A neutral Ga-on-As antisite (site 1 of 2) in Ga3PAs2 (P3m1) (under +0.5% of biaxial strain in the (0001) plane ({111} on the underlying cubic axes), 24-atom cell) was studied in PBE, where its mean outward displacement of first-shell atoms from the defect site equals 0.018 Å and its largest displacement magnitude among host-lattice atoms equals 0.053 Å.